Calculated properties

r²SCAN+rVV10 run on Pm-3m TbZn(110) on P42/mnm V8N(100) finished: interfacial work of separation = 3.56 J/m², shortest film–substrate distance = 2.61 Å, work function of TbZn minus that of V8N = -1.22 eV
r²SCAN+rVV10 run on Pmc21 ScAlN2(010) [wurtzite (10-10)] on Amm2 KNbO3(010), fit 2 finished: interfacial work of separation = 1.34 J/m², shortest film–substrate distance = 1.88 Å, interfacial dipole energy = -1.08 eV
r²SCAN+rVV10 run on Fm-3m NaCl(100) on Pa-3 ZnSe2(100) finished: interfacial work of separation = 0.201 J/m², shortest film–substrate distance = 3.30 Å, interfacial dipole energy = -0.129 eV
r²SCAN+rVV10 run on PtIn2 (111) on top of Ag (111) finished: interfacial work of separation = 1.70 J/m², shortest film–substrate distance = 2.66 Å, work function of PtIn2 minus that of Ag = -0.300 eV
r²SCAN+rVV10 run on Pnma GeSe(100) on Pna21 BeSiN2(010), fit 3 finished: interfacial work of separation = 0.728 J/m², shortest film–substrate distance = 1.96 Å, interfacial dipole energy = -0.0951 eV
r²SCAN+rVV10 run on MgRh2O4 (100) on top of BaSnO3 (100) finished: interfacial work of separation = 2.18 J/m², shortest film–substrate distance = 1.99 Å, interfacial dipole energy = 0.392 eV
r²SCAN+rVV10 run on HoRh (111) on top of Ni3P (110) finished: interfacial work of separation = 3.02 J/m², shortest film–substrate distance = 2.26 Å, work function of HoRh minus that of Ni3P = -1.00 eV
r²SCAN+rVV10 run on Ta (110) in contact with rhombohedral trifluoride-structured AlF3 (10−10) (remark: this method failed a lab check: a work of adhesion's change between two substrates) finished: interfacial work of separation = 1.29 J/m², W_ad (capped at 2γ_metal) = 1.29 J/m², contact angle (CA) = 123 degrees